reaction Si2H6* → 2 SiH3* on Rh(111) precovered with 2.5 Me-amd per nm², 1.57 nm² cell, Me-amd: N,N'-dimethylacetamidinate / harmonic transition-state theory on rev-vdW-DF2 (remark: this method missed its lab check on clean surfaces' barriers; it may split as it lands; the path may rise further; only an estimate, as no saddle converged; further bonds break past the saddle) / log10 of the forward rate constant in s⁻¹ (200 °C) 11.3 / log10 of the forward rate constant in s⁻¹ (300 °C) 11.3 / log10 of the forward rate constant in s⁻¹ (400 °C) 11.4
HCOOH* dissociation to HCOO* + H* on PF$_{3}$/Ir(111) with 2.9 PF$_{3}$ species/nm², A = 1.03 nm² / harmonic transition-state theory on r²SCAN+rVV10//rev-vdW-DF2 (remark: the same calculation in rev-vdW-DF2 missed its lab check on clean surfaces' barriers) / log10 of the forward rate constant in s⁻¹ (200 °C) 10.0 / log10 of the forward rate constant in s⁻¹ (300 °C) 10.5 / log10 of the forward rate constant in s⁻¹ (400 °C) 10.9 / log10 of the backward rate constant in s⁻¹ (300 °C, per site at unit coverages) 4.1